Formula & Space group & Case & Method & Remark & Result \\
\hline
fcc metallic silver & - & ε_[001] = -2%, uniaxial & SCC-DFTB (tight binding) & - & electronic DOS in a window of about ±0.2 eV centered on the Fermi energy 0.337 states/eV per atom; average electron speed at the Fermi level 11.68 10⁵ m/s; strain energy 0.452 meV per atom; applied uniaxial stress (σ > 0 for tension) -0.410 GPa \\
LiZnSb (lithium zinc antimonide) & P4/nmm & (100) biaxial strain, ε = +0.5% & r²SCAN & doubtful & electronic DOS in a window of about ±0.2 eV centered on the Fermi energy 0.044 states/eV per atom \\